Computed values

crystal	case	functional	remark	Hf-177 isotropic HFCC [MHz]	¹⁷⁷Hf dipolar HFC A_dip (A∥ = A_iso + 2A_dip) [MHz]
baddeleyite-type hafnia	complex formed by H in an interstitial position and W on the Hf site, charge +1, spin 1, about C1 symmetry, nucleus: Hf with 7 O at 2.03 to 2.27 Å, 3.45 Å from the atom with the most spin	DD-PBE0 on HSE06 geometries	hardly checked against measurements for such a metal; the isotropic part lacks core polarization	5.74	0.26